* amorphous GeO2 network, reaction Ge-O + H2O → Ge-OH + H-O of one molecule with one Ge-O bond, final state, one representative site with initial d(Ge–O) = 1.75 Å and ∠Ge–O–Ge = 122°, attacked Ge neighbors 4 O, leaving O neighbors 2 Ge: r2SCAN+rVV10 (remark: a learned potential made the glass; the attacked bond doesn't fully break) Bader charge on Ge at the site of attack 2.54 e, Bader charge on the leaving O atom -1.28 e, net atomic charge of the molecule's O from Bader analysis -1.29 e, Bader charge on the transferred H atom 0.66 e